Computed values

TASK run on oxygen vacancy near the a-Al2O3/a-InGaZnO4 interface, within non-crystalline InGaZnO4, 2.4 Å from interface no. 1 (remark: one site in one model; the glass itself may hold the carrier; a nearby site is lower; a lower state of another sort isn't counted; a lower structure may be missing; the same calculation in HSE06 missed its lab check) finished: (+2/0) charge transition level above the VBM of amorphous InGaZnO4 = 1.87 eV
r²SCAN run on amorphous InGaZnO4 of low density (4.75 g/cm³), O atom (bonded to 1 Ga and 2 Zn; 2.43 Å from the defect) at interstitial H (charge +1; as a hydroxyl; nearest metals Ga at 2.6 Å, In at 2.8 Å, Ga at 2.9 Å, Zn at 3.0 Å and Zn at 3.4 Å) (remark: not checked against measurements; a learned potential made the glass; without the cell's charged background, about 0.2 eV higher per unit of positive charge; with the core hole its sign may differ) finished: O 1s binding energy shift without final-state effects, relative to the O average in the defect-free film = -0.10 eV, initial-state ΔBE(O 1s) vs. the same atom without the defect = 0.22 eV
r²SCAN+rVV10 run on 4-atom Pd cluster on the hydroxylated α-Al2O3(0001) surface (bridging OH density 15.3 nm⁻²), lowest-energy flat-lying configuration (remark: may include a change of the surface itself; the flat form may be barely stable, or a saddle) finished: shortest Pd-Pd bond length in the cluster = 2.47 angstrom, closest contact with a surface H atom = 2.19 angstrom, net Bader charge of the cluster = 0.03 e, net Hirshfeld spin moment of the cluster = 2.0 Bohr magnetons, binding energy of the cluster to the surface, relative to the free cluster in the same frozen geometry (positive if bound) = 2.34 eV
rev-vdW-DF2 run on reaction Al(hfac)I* → AlI* + hfac* on Al-terminated θ-CuAl2(001), hfac: hexafluoroacetylacetonate (remark: this method missed its lab check; the saddle has no imaginary mode on a rigid slab) finished: forward activation barrier from the adsorbed reactant = 0.68 eV
r²SCAN+rVV10 run on 4-atom W cluster on CH3-terminated Si(111), with one CH3 per top-layer Si atom (remark: this method missed its lab check; reactions weren't searched for, so a lower one may exist) finished: energy of the configuration with broken surface bonds relative to the lowest-energy intact one = -4.34 eV
r²SCAN+rVV10 run on free-standing 1T-PtS2 monolayer with O at the S site (remark: not checked against measurements) finished: zero-charge formation energy from gaseous O2 and α-S = 0.05 eV
RPBE on r²SCAN geometries run on Al on Ru's site in amorphous Ru72B28, mean over sites (remark: not checked against measurements; a learned potential made the glass) finished: E_sub (vs. bulk Al and bulk Ru) = -1.13 eV
DD-PBE0 on HSE06 geometries run on β-gallium oxide in C2/m, no. 12, interstitial C, charge +3, spin 1/2, about Cs symmetry, nucleus: O with 1 C at 1.35 Å and 1 Ga at 1.96 Å, 1.35 Å from the atom with the most spin (remark: this charge is never the stable one) finished: ¹⁷O isotropic hyperfine coupling constant = -48.6 MHz, uniaxial hyperfine constant b of the oxygen-17 nucleus (A∥ = a + 2b) = -11.7 MHz, ¹⁷O NQCC = -7.22 MHz, net unpaired spin inside the atomic Voronoi polyhedron = 0.066 electrons
ωB97M-V/SMD//B3LYP-D4 with no outer waters run on the aqueous conversion of [Fe(C6H4O2)(OH)(H2O)3] (distorted octahedral, sextet, ligand bound by 2 phenolic O) to [Fe(C6H5O2)(OH)2(H2O)3] (octahedral, sextet, ligand bound by 1 phenolic O, protonated at phenolic O), balanced by liquid water; ligand, in any protonation state: catecholate (remark: not checked against measurements) finished: ΔG°(25 °C) = 19.8 kJ/mol
GGA-PBEsol run on interstitial H in a stack of monoclinic HfO2(010) between Mo(110) electrodes, 3.2 Å inside the electrode from interface 1, 9.4×10¹³ per cm² (remark: one site in one model; only its sign was checked against measurements) finished: ΔΦe, positive for increasing effective work function = -0.03 eV
GGA-PBEsol run on calcium-doped wurtzite ZnO (8.33% of cation sites), (0001) film, -3% biaxial strain, one Zn44Ca4O48 SQS, single-domain (remark: not checked against measurements) finished: piezoelectric constant e33 = 0.92 C m⁻², piezoelectric constant e31 = -0.80 C m⁻², piezoelectric constant e15 = -0.61 C m⁻², effective thin-film piezoelectric coefficient e31,f = -1.24 C m⁻²
GGA-PBEsol run on CaTiO3 perovskite with 2 Nb on Ti sites and 1 calcium vacancy per 8 f.u., stress-free P1 cell, most stable ordering found, pseudocubic frame with a ≤ b ≤ c, single-domain state at 0 K, strain held fixed (remark: the same calculation in r2SCAN+rVV10 missed its lab check; the cell is polar, so this may be a frozen ferroelectric's response; r2SCAN+rVV10 overestimates undoped CaTiO3's permittivity) finished: Tr(ε_static)/3 = 108, a-axis static dielectric constant = 144, static permittivity εb = 97.4, total (ionic + electronic) dielectric constant in the c direction = 81.7
r²SCAN+rVV10 with PBEsol's Born charges and ε∞ run on Al-doped, O-deficient anatase TiO2 (4 Al_Ti + 2 V_O in 8 f.u.), most stable of the configurations tested, unstressed P1 structure, axes as in ideal anatase with a ≤ b, single-domain constant-strain values at 0 K (remark: this method missed its lab check; the anatase cell is probably only metastable; the anatase cell is partly reconstructed) finished: large-signal εr (E ∥ b, ±1 MV/cm) = 20.4, induced polarization ΔPb at 1 MV/cm (E ∥ b, polarity with the weaker response) = 1.65 μC cm⁻², energy storage density at 1 MV/cm along b, in the stiffer direction = 0.83 J/cm³, induced polarization ΔP at E = 1 MV/cm in the more polarizable sense of b = 1.80 μC cm⁻², Wst (1 MV/cm, E ∥ b, softer sense) = 0.90 J/cm³
TASK run on DB_N (Si–N–Si site) in the vicinity of the SiO2-on-Si3N4 interface, within non-crystalline Si3N4, 3.7 Å from interface no. 2 (remark: one site in one model; the glass itself may hold the carrier; the same calculation in HSE06 missed its lab check) finished: (0/-1) charge transition level above the VBM of amorphous Si3N4 = 0.58 eV
vdW-DF2 run on BH3 adsorbed on a bare NiAl(110) slab, undissociated, 1.08 molecules/nm² (remark: the same calculation in r2SCAN+rVV10 missed its lab check) finished: Ead referenced to 0.5 B2H6 = -0.04 eV
HSE run on bixbyite yttrium oxide, interstitial K finished: nearest-neighbour K–O distance, charge state 0 = 2.43 angstrom
ωB97X-D3(BJ) run on gas-phase ligand exchange InCp + Al(CH3)3 → In(CH3) + Al(CH3)2Cp finished: r_In–C (new bond in product 1) = 2.22 angstrom, MBO(In–C) for the new bond in the first product = 0.96, net atomic charge of In in the first product by Hirshfeld partitioning = 0.27 e, interatomic distance R(Al-C) of the newly created bond in the second product = 2.26 angstrom, BO_Mayer(Al–C) of the new bond in product 2 = 1.88, Hirshfeld charge of the aluminum atom in the second product = 0.50 e
GGA-PBEsol run on Σ13 (320)[001] symmetric tilt grain boundary in rock-salt TiC (remark: not checked against measurements) finished: separation work = 3.34 J/m²
transition-state theory on rev-vdW-DF2//r²SCAN+rVV10 run on native cobalt oxide, modelled as wurtzite CoO(0001) with 5.7 bridging OH/nm², HfCl4 adsorbed on a full inhibitor layer of acetylacetone (enol) (bound by Hacac + OH* → C5H7O2* + H2O; 2.8 per nm²), less one molecule per cell,, cell footprint 1.40 nm², gas pressure set to 10 Pa (remark: not checked against measurements; this method nearly closes the oxide's gap; with estimated vibrations) finished: log10 of the equilibrium site occupancy (fraction of sites) by the intact molecule at 250 °C, neglecting reactions = 0.0
HSE06//r²SCAN+rVV10 run on hydroxylated rutile SnO2(110), with 4.7 terminal OH and 4.7 bridging OH per nm², after replacing 9.3 OH per nm² by F, removal of one surface atom as SnF4(g), periodic surface cell, 1.29 nm² in area (remark: not checked against measurements; an upper bound; sensitive to the slab's thickness) finished: ΔE_rem (minimum over sites found, any ligands supplied by the surface) = 6.03 eV
r²SCAN run on cubic Al (aluminum) in Fm-3m, no. 225, tensile axis ∥ [100], all other σij = 0 finished: transverse strain along [010] at 1% tensile strain = -0.3 %, transverse strain along [010] at 2.5% tensile strain = -0.7 %, transverse strain along [010] at 5% tensile strain = -1.4 %, transverse strain along [010] at 7.5% tensile strain = -1.9 %, transverse strain along [010] at 10% tensile strain = -2.3 %, transverse strain along [010] at 12.5% tensile strain = -2.7 %
ωB97M-V//r²SCAN+rVV10 run on SiO2(101) surface (α-cristobalite) bearing 4.9 OH/nm² as single silanols, reaction O-H* + MgCp2 → O-Mg(C5H5)* + CpH (first ligand exchange), slab model with a 1.63 nm² lateral cell (remark: not checked against measurements) finished: reactant adsorption energy (negative if bound) = -0.83 eV, reaction energy from separated reactants to separated products = -0.40 eV, ΔE_rxn from the separated reactants to the separated products, at the most favourable site found = -0.89 eV, reaction energy ΔE, separated reactants → adsorbed products (before desorption) = -1.11 eV, product desorption energy = 0.70 eV
HSE06 (relaxed in HSE06) run on H_i defect in amorphous In-Ga oxide, cation ratio In:Ga = 1:2, N = 180 atoms, sample 5, EF − E_CBM = 0, with respect to ½H2 (remark: a learned potential made the glass; not checked against measurements) finished: min. E_f over sites (charge state +1) = -0.72 eV, lowest formation energy over sites at charge -1, considering only hydride configurations at -1 = 0.54 eV
optB88-vdW//r²SCAN+rVV10 run on bare Co(0001) slab, reaction CoCp2 → Co(C5H5)* + C5H5* (CoCp2 = bis(cyclopentadienyl)cobalt) at a full inhibitor layer of (dimethylamino)trimethylsilane (bound by SiMe3(NMe2) → SiC5H14N* + ½ H2; 2.0 per nm²), less one molecule per cell,, 1.47 nm² of surface per supercell (remark: not checked against measurements; the inhibitors move aside, over an unknown barrier) finished: final-state energy with products adsorbed, relative to reactants at infinite separation = -2.13 eV